| crystal | system | theory | remark | result |
|---|---|---|---|---|
| gaseous Y(NCO)3 | name: tris(isocyanato)yttrium | binary-encounter-Bethe (BEB) theory on G0W0 levels//ωB97X-D3(BJ) | not checked against measurements | total electron-impact ionization cross section at 100 eV 17.9 Å²; total electron-impact ionization cross section at 200 eV 15.1 Å²; total electron-impact ionization cross section at 500 eV 9.30 Å²; total electron-impact ionization cross section at 1000 eV 5.75 Å² |
| gaseous Ga(CH2SiMe3)Cl2 | name: dichloro(trimethylsilylmethyl)gallium | binary-encounter-Bethe (BEB) theory on G0W0 levels//ωB97X-D3(BJ) | not checked against measurements | total electron-impact ionization cross section at 100 eV 24.1 Å²; total electron-impact ionization cross section at 200 eV 18.9 Å²; total electron-impact ionization cross section at 500 eV 11.2 Å²; total electron-impact ionization cross section at 1000 eV 6.82 Å² |
| gaseous C2F5CH=CH2 | name: 3,3,4,4,4-pentafluoro-1-butene | binary-encounter-Bethe (BEB) theory on G0W0 levels//ωB97X-D3(BJ) | not checked against measurements | total electron-impact ionization cross section at 100 eV 13.2 Å²; total electron-impact ionization cross section at 200 eV 11.8 Å²; total electron-impact ionization cross section at 500 eV 7.64 Å²; total electron-impact ionization cross section at 1000 eV 4.83 Å² |
| gaseous ZrF4(SMe2) | name: (dimethyl sulfide)tetrafluorozirconium | binary-encounter-Bethe (BEB) theory on G0W0 levels//ωB97X-D3(BJ) | not checked against measurements | total electron-impact ionization cross section at 100 eV 17.7 Å²; total electron-impact ionization cross section at 200 eV 15.1 Å²; total electron-impact ionization cross section at 500 eV 9.41 Å²; total electron-impact ionization cross section at 1000 eV 5.85 Å² |
| gaseous GeF(NH2)3 | name: triaminofluorogermane | binary-encounter-Bethe (BEB) theory on G0W0 levels//ωB97X-D3(BJ) | not checked against measurements | total electron-impact ionization cross section at 100 eV 12.1 Å²; total electron-impact ionization cross section at 200 eV 9.99 Å²; total electron-impact ionization cross section at 500 eV 6.04 Å²; total electron-impact ionization cross section at 1000 eV 3.71 Å² |
| gaseous Zn(O2CH)2 | name: bis(formato)zinc | binary-encounter-Bethe (BEB) theory on G0W0 levels//ωB97X-D3(BJ) | not checked against measurements | total electron-impact ionization cross section at 100 eV 12.2 Å²; total electron-impact ionization cross section at 200 eV 11.1 Å²; total electron-impact ionization cross section at 500 eV 7.38 Å²; total electron-impact ionization cross section at 1000 eV 4.75 Å² |
| gaseous BeI2 | name: beryllium diiodide | binary-encounter-Bethe (BEB) theory on G0W0 levels//ωB97X-D3(BJ) | not checked against measurements | total electron-impact ionization cross section at 100 eV 11.2 Å²; total electron-impact ionization cross section at 200 eV 8.00 Å²; total electron-impact ionization cross section at 500 eV 4.35 Å²; total electron-impact ionization cross section at 1000 eV 2.55 Å² |
| gaseous GeCl2 | name: germanium dichloride | binary-encounter-Bethe (BEB) theory on G0W0 levels//ωB97X-D3(BJ) | not checked against measurements | total electron-impact ionization cross section at 100 eV 9.87 Å²; total electron-impact ionization cross section at 200 eV 7.40 Å²; total electron-impact ionization cross section at 500 eV 4.14 Å²; total electron-impact ionization cross section at 1000 eV 2.46 Å² |
| gaseous B(iPr)Cl2 | name: dichloro(isopropyl)borane | binary-encounter-Bethe (BEB) theory on G0W0 levels//ωB97X-D3(BJ) | not checked against measurements | total electron-impact ionization cross section at 100 eV 16.6 Å²; total electron-impact ionization cross section at 200 eV 12.9 Å²; total electron-impact ionization cross section at 500 eV 7.43 Å²; total electron-impact ionization cross section at 1000 eV 4.47 Å² |
| gaseous SiCl3I | name: trichloroiodosilane | binary-encounter-Bethe (BEB) theory on G0W0 levels//ωB97X-D3(BJ) | not checked against measurements | total electron-impact ionization cross section at 100 eV 16.7 Å²; total electron-impact ionization cross section at 200 eV 12.6 Å²; total electron-impact ionization cross section at 500 eV 7.04 Å²; total electron-impact ionization cross section at 1000 eV 4.19 Å² |
| gaseous GeClBr | name: bromochlorogermylene | binary-encounter-Bethe (BEB) theory on G0W0 levels//ωB97X-D3(BJ) | not checked against measurements | total electron-impact ionization cross section at 100 eV 10.6 Å²; total electron-impact ionization cross section at 200 eV 7.84 Å²; total electron-impact ionization cross section at 500 eV 4.35 Å²; total electron-impact ionization cross section at 1000 eV 2.57 Å² |
| gaseous H2S2 | name: disulfane | binary-encounter-Bethe (BEB) theory on G0W0 levels//ωB97X-D3(BJ) | not checked against measurements | total electron-impact ionization cross section at 100 eV 7.89 Å²; total electron-impact ionization cross section at 200 eV 5.86 Å²; total electron-impact ionization cross section at 500 eV 3.26 Å²; total electron-impact ionization cross section at 1000 eV 1.93 Å² |
| gaseous LaCl3(thf) | name: trichloro(tetrahydrofuran)lanthanum | binary-encounter-Bethe (BEB) theory on Hartree-Fock orbitals with an ωB97M-V threshold | not checked against measurements | total electron-impact ionization cross section at 100 eV 24.0 Å²; total electron-impact ionization cross section at 200 eV 18.9 Å²; total electron-impact ionization cross section at 500 eV 11.1 Å²; total electron-impact ionization cross section at 1000 eV 6.69 Å² |
| gaseous RuOCl2 | name: dichlorooxoruthenium | binary-encounter-Bethe (BEB) theory on G0W0 levels//ωB97X-D3(BJ) | not checked against measurements; a ground state's spin is unsure | total electron-impact ionization cross section at 100 eV 12.9 Å²; total electron-impact ionization cross section at 200 eV 10.4 Å²; total electron-impact ionization cross section at 500 eV 6.22 Å²; total electron-impact ionization cross section at 1000 eV 3.79 Å² |
| gaseous B(CF3) | name: (trifluoromethyl)boron | binary-encounter-Bethe (BEB) theory on G0W0 levels//ωB97X-D3(BJ) | not checked against measurements | total electron-impact ionization cross section at 100 eV 6.78 Å²; total electron-impact ionization cross section at 200 eV 6.06 Å²; total electron-impact ionization cross section at 500 eV 3.94 Å²; total electron-impact ionization cross section at 1000 eV 2.50 Å² |
| gaseous SiF2ClI | name: chlorodifluoroiodosilane | binary-encounter-Bethe (BEB) theory on G0W0 levels//ωB97X-D3(BJ) | not checked against measurements | total electron-impact ionization cross section at 100 eV 12.1 Å²; total electron-impact ionization cross section at 200 eV 9.67 Å²; total electron-impact ionization cross section at 500 eV 5.76 Å²; total electron-impact ionization cross section at 1000 eV 3.51 Å² |
| gaseous SiH3(OSiMe3) | name: (trimethylsiloxy)silane | binary-encounter-Bethe (BEB) theory on G0W0 levels//ωB97X-D3(BJ) | not checked against measurements | total electron-impact ionization cross section at 100 eV 17.8 Å²; total electron-impact ionization cross section at 200 eV 13.9 Å²; total electron-impact ionization cross section at 500 eV 8.03 Å²; total electron-impact ionization cross section at 1000 eV 4.83 Å² |
| gaseous InCl(OH)2 | name: chlorodihydroxoindium | binary-encounter-Bethe (BEB) theory on G0W0 levels//ωB97X-D3(BJ) | not checked against measurements | total electron-impact ionization cross section at 100 eV 11.2 Å²; total electron-impact ionization cross section at 200 eV 9.45 Å²; total electron-impact ionization cross section at 500 eV 5.88 Å²; total electron-impact ionization cross section at 1000 eV 3.66 Å² |
| gaseous NbF5(SMe2) | name: (dimethyl sulfide)pentafluoroniobium | binary-encounter-Bethe (BEB) theory on Hartree-Fock orbitals with an ωB97M-V threshold | not checked against measurements | total electron-impact ionization cross section at 100 eV 15.7 Å²; total electron-impact ionization cross section at 200 eV 13.8 Å²; total electron-impact ionization cross section at 500 eV 8.81 Å²; total electron-impact ionization cross section at 1000 eV 5.54 Å² |
| gaseous GaO | name: gallium monoxide | binary-encounter-Bethe (BEB) theory on Hartree-Fock orbitals with an ωB97M-V threshold | not checked against measurements | total electron-impact ionization cross section at 100 eV 4.67 Å²; total electron-impact ionization cross section at 200 eV 3.95 Å² |
| gaseous AlH3(CO) | name: carbonyltrihydridoaluminium | binary-encounter-Bethe (BEB) theory on G0W0 levels//ωB97X-D3(BJ) | not checked against measurements | total electron-impact ionization cross section at 100 eV 6.89 Å²; total electron-impact ionization cross section at 200 eV 5.33 Å²; total electron-impact ionization cross section at 500 eV 3.08 Å²; total electron-impact ionization cross section at 1000 eV 1.86 Å² |
| gaseous ScCl3(C2H4) | name: trichloro(ethylene)scandium | binary-encounter-Bethe (BEB) theory on G0W0 levels//ωB97X-D3(BJ) | not checked against measurements | total electron-impact ionization cross section at 100 eV 18.2 Å²; total electron-impact ionization cross section at 200 eV 14.2 Å²; total electron-impact ionization cross section at 500 eV 8.18 Å²; total electron-impact ionization cross section at 1000 eV 4.92 Å² |
| gaseous GaMe2(OH) | name: hydroxodimethylgallium | binary-encounter-Bethe (BEB) theory on G0W0 levels//ωB97X-D3(BJ) | not checked against measurements | total electron-impact ionization cross section at 100 eV 11.4 Å²; total electron-impact ionization cross section at 200 eV 9.38 Å²; total electron-impact ionization cross section at 500 eV 5.82 Å²; total electron-impact ionization cross section at 1000 eV 3.65 Å² |
| gaseous TaO2I | name: iododioxotantalum | binary-encounter-Bethe (BEB) theory on G0W0 levels//ωB97X-D3(BJ) | not checked against measurements | total electron-impact ionization cross section at 100 eV 12.5 Å²; total electron-impact ionization cross section at 200 eV 9.93 Å²; total electron-impact ionization cross section at 500 eV 5.87 Å²; total electron-impact ionization cross section at 1000 eV 3.57 Å² |